Calculated properties

zinc-blende GaAs (F-43m), Hf on Ga's site, in its lowest form at each charge / DFT-HSE06 (remark: a charge isn't stable at this strain) / change in formation energy at a hydrostatic volume change of +1.5% (charge 0) -83 meV / change in formation energy at +2% biaxial strain in the (001) plane in the most favourable orientation (charge 0) -196 meV / change in formation energy at +1% strain under uniaxial stress along [110] in the most favourable orientation (charge 0) -45 meV